DFT results

We ran DFT (r2SCAN) on PdCu<sub>5</sub>Zn<sub>6</sub> (Cmmm) and found that its resistivity times mean free path along worst axis is 9.15 ×10⁻¹⁶ Ω m². When CaU<sub>3</sub>P<sub>4</sub> (Cmmm) is calculated with DFT (r2SCAN), the mean Bader charge (Ca) is 1.42 e, the mean Bader charge (U) is 1.72 e and the mean Bader charge (P) is -1.65 e. When Ba<sub>3</sub>Pd<sub>3</sub>Au (C2/m) is calculated with DFT (r2SCAN), the mean Bader basin volume (Ba) is 28.7 Å³, the mean Bader basin volume (Pd) is 30.4 Å³ and the mean Bader basin volume (Au) is 29.0 Å³. When Ba<sub>2</sub>Ti<sub>6</sub>O<sub>11</sub>N<sub>2</sub> (Cm) is calculated with DFT (r2SCAN), the r2SCAN gap without the coupling is 2.53 eV. We ran hybrid DFT (HSE06) on Rb<sub>2</sub>NaBi (P6<sub>3</sub>/mmc) and found that its computed band gap is 0.37 eV. When Sc5Rh4Ir (P4/mmm) is calculated with DFT (r2SCAN), the unscreened plasma energy of free electrons is 3.98 eV, the least unscreened plasma energy over polarisations is 3.88 eV, the lowest plasmon is 11.17 eV, the plasmonic quality −ε1/ε2 at 633 nm is 0.69, the sunlight absorbed by an opaque piece is 40 % and the daylight through a 10 nm film is 45 %. When AgAuGa2Te4 (I-4) is calculated with r2SCAN+rVV10, the electron mass (in the ab plane) is 0.053 m_e and the electron mass (along c) is 0.040 m_e. We ran DFT (r2SCAN) on Rh3PdSn2 (Pmc21) and found that its nearest neighbours (Rh–Sn) is 2.62 Å and its nearest neighbours (Pd–Sn) is 2.72 Å.